When Mg_Zn–W_In in GaInO4Zn [#10] (Ga and Zn ordered in rows, charge +1, spin 1, on the In site with 6 O at a mean 2.19 Å, about C1 symmetry, nucleus: Ga with 5 O at 1.86 to 2.16 Å, 3.6 Å from the atom with the most spin) is calculated with PBEsol on HSE06 geometries (remark: sensitive to the k-mesh; rough, as it's sensitive to the k-mesh; the isotropic part lacks core polarization), the ⁶⁹Ga isotropic hyperfine coupling is 9.49 MHz and the axial hyperfine coupling constant b of ⁶⁹Ga (with A∥ = a + 2b) is 0.61 MHz. When the recoil ejection of Cl from the surface of hydroxylated monoclinic HfO2(001), with 7.6 bridging OH per nm², then modified (added HCl: 5.7 per nm²) (kick along the outward normal to the Cl atom, which has no covalent bonds to the surface and is outermost, 1.06 nm² cell at 0 K) is calculated with r²SCAN molecular dynamics (remark: not checked against measurements; it's an ion on the surface but leaves neutral, so this includes moving an electron; from the kinematics of one elastic head-on hit from behind, so not a sputtering threshold), the minimum He ion energy needed to transfer the threshold recoil energy is 15.0 eV, the minimum Ne ion energy needed to transfer the threshold recoil energy is 5.90 eV, the minimum Ar ion energy needed to transfer the threshold recoil energy is 5.47 eV, the minimum Kr ion energy needed to transfer the threshold recoil energy is 6.53 eV, the minimum Xe ion energy needed to transfer the threshold recoil energy is 8.14 eV and the incident e⁻ energy at the onset of ejection by direct momentum transfer is 81.6 keV.